Simulation summary

## orthorhombic NpCuPb2S5 in Cmc21, no. 36
r2SCAN results
formation energy per atom: -0.94 eV per atom